First-principles data

PBEsol gives the (110) face of Al5Ni2RhRu2 (space group P4mm) (6.3 Å film) a work function of 4.82 eV. vdW-DF-C09 predicts that the (100) surface of Sc5Fe (space group C2/m) (15.3 Å film) has a work function of 2.43 eV.